Computed values

Task: estimate the GGA-PBE result for Cd4SeTe3 (space group P3m1) (+1% biaxial strain in the (0001) plane).
Answer: hole effective mass mh* harmonically averaged over directions 0.123 m_0, energy relative to the unstrained structure 1.417 meV/atom and mean in-plane stress σ∥ (positive = tensile) 0.638 GPa